When Sr2ScGaO5 (space group Cmc21) is calculated with r2SCAN meta-GGA, the average atomic basin volume of strontium from Bader analysis is 16.0 Å3, the average atomic basin volume of scandium from Bader analysis is 8.6 Å3, the average atomic basin volume of gallium from Bader analysis is 8.6 Å3 and the average atomic basin volume of oxygen from Bader analysis is 14.7 Å3. When Cr3MnGa2 (space group P4mm, #99) is calculated with r2SCAN meta-GGA (remark: elastically unstable), the mass per unit volume is 6.96 g/cm3. We ran r²SCAN+rVV10 on C26H22Ag2F14O4S2 (space group P-1, #2) and found that its hole effective mass at 2 degrees from the crystallographic a direction is 0.91 mₑ and its effective mass of holes at 7° to the ac-plane normal is 5.2 mₑ. We ran r2SCAN meta-GGA on Sc3ZnGa2 (space group P-3m1) and found that its V_zz(Zn) is 0.01 ×10²¹ V/m².